Computed values

r²SCAN+rVV10 predicts that the reaction Hf* + 4 Cl* + 4 Hacac(g) → Hf vacancy + Hf(acac)4(g) + 4 HCl(g) at a top Hf atom (originally bonded to 4 O and 3 Cl) on chlorinated monoclinic HfO2(-111), with 9.2 Cl per nm² (1.31 nm² cell) (remark: this method missed its lab check on which materials etch; includes the strain of a crowded layer; may include a rearrangement of the surface) has a total reaction energy per atom removed of 0.71 eV.
rev-vdW-DF2 gives Ru(CH2CCH2) adsorbed on Ru(0001) a net atoms-in-molecules (AIM) charge of the adsorbate of -0.41 e, a work function change upon adsorption at one adsorbate per 1.02 nm² of -0.77 eV and a highest unscaled harmonic adsorbate frequency ω$_{max}$ of 3041 1/cm.
DD-r²SCAN gives $\mathrm{V_{Si}}$ in zinc blende Si$_{0.5}$Ge$_{0.5}$ (space group No. 216) (ordered alloy, total magnetic moment 1 μB for q = +1 and 0 μB for q = 0) (remark: the spin is unsure; a lower electronic state was found; from an extrapolated curve; such values missed their lab check) a structural relaxation energy of the q = +1 state from the atomic positions of the q = 0 state of 0.19 eV and a Huang–Rhys S of the final charge state +1 after a vertical transition at the geometry of charge state 0 of 23.
r²SCAN+rVV10 gives a gain peak (mostly the O-H stretch of hydrogen-bonded OH bonded to two Al and Hf) in the infrared difference spectrum (after less before, reacting groups only, field normal to the surface, 20 cm-1 line width) of the step O-H* + Hf(OMe)4 → O-Hf(OMe)3* + MeOH on surface-hydroxylated α-Al$_2$O$_3$(0001) with bridge-bonded OH at an areal density of 15.3 nm⁻² (simulation cell of 1.4 nm²) (remark: such values missed their lab check in r2SCAN+rVV10; the product may have lower forms) a harmonic wavenumber of 3622 1/cm.
scalar-relativistic ωB97M-V gives a pair of neutral Ga and Re atoms in vacuum (pair energy minus the sum of the isolated-atom energies, lowest state found) (remark: not checked against measurements) an E$_{int}$ at R = 0.8 Å of 459.0 eV and an E$_{int}$ at R = 0.9 Å of 277.4 eV.
r2SCAN predicts that a Zn atom (bonded to 4 O; 3.23 Å from the defect) at an O vacancy holding one H (charge -1; as H on metal; the missing O was bonded to 2 Ga and 2 Zn; nearest metals Ga at 1.3 Å, Zn at 1.8 Å, Zn at 2.1 Å, Zn at 3.2 Å and Zn at 3.4 Å) in amorphous GaZnO_x (Ga/Zn = 1/1) (remark: such values missed their lab check; a learned potential made the glass; metals trap two of the electrons, and in HSE06 such forms are almost never as stable as charge +1) has a ⁶⁷Zn C_Q of 20.5 MHz and a η (EFG) of 0.85.
LAK on r²SCAN geometries gives a Zn atom (neighbours O at 1.94, 1.97, 1.99 and 2.04 Å; nearest metal Ga at 2.80 Å; 5.52 Å from the defect) at an O vacancy holding one H (charge 0; as H on metal; the missing O was bonded to 1 In, 1 Ga and 2 Zn; nearest metals Ga at 1.9 Å, Zn at 2.4 Å, Zn at 2.5 Å, In at 2.9 Å and Ga at 3.4 Å) in InGaZnO$_4$ quenched into the amorphous state at 270 K ps⁻¹ (remark: a learned potential made the glass; this form is never the stable one in HSE06) a local s spin magnetization inside the PAW sphere of -0.002 electrons, a p-projected spin density integrated over the atomic PAW sphere of 0.000 electrons and a net spin of d character in the atom's projector augmented-wave sphere of 0.013 electrons.
CCSD(T)//PBE0-D3(BJ) gives the gas-phase reaction Al(CH3CH(CH2)CH3)F2 → Al(CH3)F2 + CH3CHCH2 (remark: the same calculation in ωB97M-V missed its lab check) a heat of reaction, ΔH, at 298 K of 76.2 kJ mol⁻¹.
transition-state theory with Eckart tunneling on PBE0-D3(BJ)//ωB97X-D3(BJ) predicts that the gas-phase oxidative addition NiCl2 + Si2H6 → Ni(SiH3)2Cl2 (remark: the same calculation in ωB97M-V missed its lab check on rates; spin-contaminated; part of the path wasn't followed, so the barrier may be higher; needs a change of spin, so may be far slower; may be far slower at low pressure; a path in another spin may be far faster) has a log10 k$_{HPL}$ (singlet pathway, T = 100 °C, k in cm³/molecule/s) of -16.4, a log10 k$_{HPL}$ (singlet pathway, T = 200 °C, k in cm³/molecule/s) of -15.9, a log10 k$_{HPL}$ (singlet pathway, T = 300 °C, k in cm³/molecule/s) of -15.5 and a log10 k$_{HPL}$ (singlet pathway, T = 400 °C, k in cm³/molecule/s) of -15.3.
ωB97X-D3(BJ) predicts that the transition state of the gas-phase oxidative addition NbCp(CO)3 + H2 → NbH2Cp(CO)3 (singlet channel, step 2 out of 2) has a length of the H-H bond cleaved in the reaction of 1.15 Å, a Mayer bond order of the breaking H–H bond of 0.26, a Nb–H distance for the shorter bond formed in the reaction of 1.80 Å, a Mayer bond order (MBO) of the shorter Nb–H bond made in the reaction of 0.54, a Nb–H distance for the longer bond formed in the reaction of 1.81 Å and a bond order from Mayer analysis of the longer Nb–H bond formed on going from reactants to products of 0.63.
HSE06 on r²SCAN+rVV10 geometries gives wurtzite-type Al$_{0.75}$Sc$_{0.25}$N with gallium substituted on 16.7% of the cation sites ((0001) film biaxially strained by 0%, one Al$_{28}$Sc$_{12}$Ga$_8$N$_{48}$ SQS, P reversal in 48 f.u., lowest path found, path unconstrained) a calculated E$_g$ (at the transition state) of 4.19 eV.
r²SCAN+rVV10 gives the band of the rock of AsH2 bonded to Si (mixed with the bend of SiH bonded to three Si; one mode per cell) at the reacting site after the step AsH3(g) → AsH2* + H* (at two bonded surface atoms (bare Si and bare Si)) on H-terminated Si(110) (apart from the reaction site) (simulation cell of 1.3 nm²) (remark: not checked against measurements; this method's intensities are noisy on Si and Ge, and weak ones by twofold or more; the product may have lower forms) an infrared intensity I$_⊥$ (per cell, field perpendicular to the surface plane) of 0.0 km/mol.